DFT results

| Compound | Symmetry | Theory | Bulk elastic modulus [GPa] |
|---|---|---|---|
| Fe$_{3}$Ir$_{5}$ | Cmmm | DFT-r2SCAN | 276 |
| Zr3GeO8 | I-42m | DFT-r2SCAN | 219 |
| ScFe$_{4}$Al$_{8}$ | I4/mmm | DFT-r2SCAN | 123 |
| NbMoO4 | Cmmm | DFT-r2SCAN | 222 |
| FeB-type titanium monosilicide | Pnma | DFT-r2SCAN | 155 |
| cubic antiperovskite Mg$_{3}$SbN | - | r2SCAN+rVV10 | 88 |
| WTeSe | C2/m | r2SCAN+rVV10 | 45 |
| orthorhombic sodium perchlorate | Cmcm | DFT-r2SCAN | 26 |
| Ba$_{4}$Mg(CN$_{2}$)$_{4}$F$_{2}$ | P2$_{1}$/c | DFT-r2SCAN | 68 |
| half-Heusler lithium zinc nitride | - | DFT-r2SCAN | 129 |
| CsLi$_{2}$(OH)$_{3}$ | P2$_{1}$/m | DFT-r2SCAN | 27 |
| Fe$_{2}$Zn$_{3}$ | I4/mmm | DFT-r2SCAN | 124 |